r2SCAN+rVV10 predicts that a free-standing (101) film of 8 cation layers cut from polar orthorhombic (Pca21) Hf0.5Zr0.5O2 (polar axis c, Hf and Zr in alternate planes, with 1 H2O taken up on each face and 1 × (H⁺ taken off on the positive face and H⁺ added on the negative face) per 37 Å² cell) (remark: not checked against measurements) has a separation of cation layers 7 and 8 (layer 1 at the face with positive polarization charge) of 1.734 Å.
r2SCAN+rVV10 gives a free-standing (011) slab of polar orthorhombic (Pca21) HfO2 with 12 cation layers (polar axis c, bare) (remark: not checked against measurements; it may have no barrier to the lower form; only metastable) a separation of cation layers 7 and 8 (layer 1 at the face with positive polarization charge) of 1.751 Å, a separation of cation layers 8 and 9 (layer 1 at the face with positive polarization charge) of 1.851 Å, a separation of cation layers 9 and 10 (layer 1 at the face with positive polarization charge) of 1.689 Å, a separation of cation layers 10 and 11 (layer 1 at the face with positive polarization charge) of 1.967 Å and a separation of cation layers 11 and 12 (layer 1 at the face with positive polarization charge) of 1.483 Å.